crystal & space group & case & theory & remark & ΔE$_f$ [eV] \\
\hline
NaHgSe & C2/m & Va$_{Hg}$ (q = 0), supercell size: 24 atoms, reference: pure elements & HSE06 & doubtful: the cell, or its vacuum, may be too small for this result & 1.06 \\
CoNi$_3$Cu$_4$ & P4mm & Ni$_{Co}$ (q = 0), supercell size: 32 atoms, reference: pure elements & PBEsol & - & -0.21 \\
KTlCl$_2$ & R$\bar{3}$m & Va$_{Tl}$ (q = 0), supercell size: 28 atoms, reference: pure elements & mBEEF & doubtful: it includes the strain energy of another functional's geometry & 2.93 \\
Ti2Cu3Al & P63/mmc & neutral Al-on-Ti antisite, 36-atom cell, from the pure elements & r²SCAN+D3(BJ)-ATM & - & 0.11 \\